First-principles data

We ran r²SCAN on a 2D form of Mg2Sb2Se3S3 (remark: doubtful: it includes the strain energy of another functional's geometry) and found that its E_mix (reference: MgSbSe3 and MgSbS3 sheets of the same type) is 1.701 meV/atom.